DFT results

GGA-PBEsol run on HfSn2Se6, two-dimensional crystal, +0.75% biaxial strain in its plane finished: avg. NN distance rNN = 2.689 Å, thickness excluding van der Waals radii = 3.164 Å, minimum first-shell coordination distance d_min of Hf = 2.673 Å, maximum distance from Hf to its first-shell neighbors = 2.704 Å
GGA-PBE run on InGaS2, sheet, on the lattice of InGaSe2 finished: avg. NN distance rNN = 2.452 Å, thickness excluding van der Waals radii = 4.819 Å, average of the 3 shortest interatomic distances from the S site = 2.507 Å